Within PET-MAD-S 1.6+D3(BJ) (machine-learned potential), a sheet of Sn2PtS5Se (space group Cm) (1 layer) is found to have a cleavage energy of 0.3 J m-2.